First-principles data

rev-vdW-DF2 gives SnPbSeTe (P4/nmm) ((001)-plane biaxial strain: -0.75%) (remark: doubtful) a n at 589 nm of 4.697 and an extinction coefficient κ (λ = 589 nm) of 4.409. DFT-PBEsol predicts that TaCo (P4/nmm) (on the lattice of TaRh) has a magnetization M of 0.30 μB per atom. SCAN gives Mn3AuN (P-4m2) ((110)-plane biaxial strain: +3%) a cell volume per atom of 13.3 Å³/atom. DFT-PBEsol gives TiPdNi4 (F-43m) (+2.4% [001] uniaxial strain, lateral dimensions fixed) a calculated energy band gap of 0.00 eV. DFT-r2SCAN predicts that Mn4Ir2Co (R-3m) (lattice fixed to that of Ti4Ir2Co) has a nearest-neighbor distance averaged over all atoms of 2.611 Å and a mean distance between the Mn site and its first-shell neighbors of 2.760 Å. MACE-MPA-0 (machine-learned potential) gives CsK2AsO4 (I-42m) (-1% uniaxial deformation along [110]) an energy relative to the unstrained structure of 0.105 meV atom⁻¹ and an axial stress under uniaxial loading (tensile positive) of -0.155 GPa. MS-PBEl predicts that HfNbCrN3 (C2/c) has a magnetization M of 0.48 μB per atom. DFT-PBEsol gives EuPd5 (P6/mmm) ((0001)-plane biaxial strain: +0.5%) a mean density of states in a window of roughly ±0.2 eV centred on EF of 2.691 states/eV per atom, a near-EF spin polarization of 67.37 %, a largest atomic spin magnetic moment of 6.408 Bohr magnetons, an energy relative to the unstrained structure of 0.485 meV atom⁻¹ and an avg. in-plane stress (+ = tension) of 1.105 GPa.